First-principles data

Task: estimate the r2SCAN+rVV10 result for Pb2Se3 (R-3c) (-0.5% biaxial strain in the (0001) plane).
Answer: strain normal to the (0001) plane 0.647 %

Task: estimate the r2SCAN+D3(BJ) result for Nb2ZrSeTe5 (P3m1) (-1.2% biaxial strain in the (0001) plane).
Answer: strain normal to the (0001) plane 0.750 %

Q: What does PBEsol give for Ni2Cu4Al (R3m) (-0.8% biaxial strain in the (0001) plane)?
A: The strain normal to the (0001) plane is 0.515 %.

Task: estimate the r2SCAN+D3(BJ) result for WMo2S2Se2Te2 (P3m1) (-3% biaxial strain in the (0001) plane).
Answer: strain normal to the (0001) plane 1.107 %

Q: What does HSE06+D3 give for Hf2ZrSn2Se10 (P-3m1) (-1% biaxial strain in the (0001) plane)?
A: The strain normal to the (0001) plane is 0.508 %.

Task: estimate the r²SCAN result for In2Al4P3Sb3 (P3m1) (-3% biaxial strain in the (0001) plane).
Answer: strain normal to the (0001) plane 1.562 %

Task: estimate the r²SCAN result for Si3GeSn2 (P3m1) (-3% biaxial strain in the (0001) plane).
Answer: strain normal to the (0001) plane 1.197 %

Task: estimate the r²SCAN result for Bi8Te3 (R-3m) (-1.5% biaxial strain in the (0001) plane).
Answer: strain normal to the (0001) plane 2.330 %

Q: What does r²SCAN give for InSc3N4 (R3m) (+3.6% biaxial strain in the (0001) plane)?
A: The strain normal to the (0001) plane is -2.851 %.

Q: What does r²SCAN give for InPbSb (P63mc) (-3% biaxial strain in the (0001) plane)?
A: The strain normal to the (0001) plane is 2.469 %.

Task: estimate the PBEsol result for Gd2CN2O2 (P-3m1) (-0.8% biaxial strain in the (0001) plane).
Answer: strain normal to the (0001) plane 0.625 %

Q: What does r²SCAN give for Sc5AlGaN7 (R3m) (-0.5% biaxial strain in the (0001) plane)?
A: The strain normal to the (0001) plane is 0.195 %.

Q: What does HSE06+D3 give for GaAlSe2 (P-6m2) (-3% biaxial strain in the (0001) plane)?
A: The strain normal to the (0001) plane is 1.496 %.

Task: estimate the r²SCAN result for Mg2NiGaO6 (R3) (+1% biaxial strain in the (0001) plane).
Answer: strain normal to the (0001) plane -0.962 %

Task: estimate the r²SCAN result for YCuO3 (R-3c) (-0.8% biaxial strain in the (0001) plane).
Answer: strain normal to the (0001) plane 0.773 %

Q: What does r²SCAN give for Co2Ga2Ge (P-3m1) (-2% biaxial strain in the (0001) plane)?
A: The strain normal to the (0001) plane is 1.431 %.

Q: What does r²SCAN give for W5MoN6 (P3m1) (+1% biaxial strain in the (0001) plane)?
A: The strain normal to the (0001) plane is -0.702 %.

Q: What does r²SCAN give for Ba5As3 (P63/mcm) (+4.5% biaxial strain in the (0001) plane)?
A: The strain normal to the (0001) plane is -4.734 %.

Task: estimate the r2SCAN+rVV10 result for GeIn4STe6 (P-3m1) (-2% biaxial strain in the (0001) plane).
Answer: strain normal to the (0001) plane 1.930 %

Q: What does r²SCAN give for Ge3Sn8C (P3m1) (-1.5% biaxial strain in the (0001) plane)?
A: The strain normal to the (0001) plane is 0.758 %.

Q: What does r2SCAN+D3(BJ) give for Bi3Se4 (R-3m) (-2% biaxial strain in the (0001) plane)?
A: The strain normal to the (0001) plane is 3.095 %.

Q: What does PBEsol give for Zn2V3MnO8 (R-3m) (+0.75% biaxial strain in the (0001) plane)?
A: The strain normal to the (0001) plane is -0.622 %.

Q: What does r²SCAN give for Ti4IrNi3 (R-3m) (+0.8% biaxial strain in the (0001) plane)?
A: The strain normal to the (0001) plane is -0.923 %.

Q: What does r²SCAN give for Ba3SrNb2O9 (P63/mmc) (+2% biaxial strain in the (0001) plane)?
A: The strain normal to the (0001) plane is -1.772 %.

Q: What does r2SCAN+D3(BJ) give for As8Te3 (R-3m) (-1.5% biaxial strain in the (0001) plane)?
A: The strain normal to the (0001) plane is 2.666 %.

Task: estimate the r²SCAN result for hexagonal lanthanum oxysulfide (P-3m1) (+4.5% biaxial strain in the (0001) plane).
Answer: strain normal to the (0001) plane -3.828 %

Q: What does r²SCAN give for MgLaNi2Ga2 (P-3m1) (+2.4% biaxial strain in the (0001) plane)?
A: The strain normal to the (0001) plane is -1.380 %.

Task: estimate the r2SCAN+D3(BJ) result for W2MoS2Se2Te2 (P3m1) (+1.5% biaxial strain in the (0001) plane).
Answer: strain normal to the (0001) plane -0.530 %

Q: What does r²SCAN give for Ba3As2S8 (P-3m1) (+0.75% biaxial strain in the (0001) plane)?
A: The strain normal to the (0001) plane is -0.241 %.

Task: estimate the r²SCAN result for Sc3Y2Ga2N7 (R3m) (+1.2% biaxial strain in the (0001) plane).
Answer: strain normal to the (0001) plane -0.556 %

Task: estimate the r2SCAN+rVV10 result for Ge3Cl2Br4 (P-3m1) (+3.6% biaxial strain in the (0001) plane).
Answer: strain normal to the (0001) plane -3.708 %

Q: What does r²SCAN give for CoNiV2Sb4 (P-3m1) (-0.75% biaxial strain in the (0001) plane)?
A: The strain normal to the (0001) plane is 0.785 %.